Computed values

Task: estimate the r²SCAN result for Se on Hf's site at the I2 stacking fault on (0001) in Hf (space group P63/mmc) (remark: this method missed its lab check; a lower structure may be missing).
Answer: Δγ per 1% of sites (dilute random solution estimate) -34.3 mJ/m²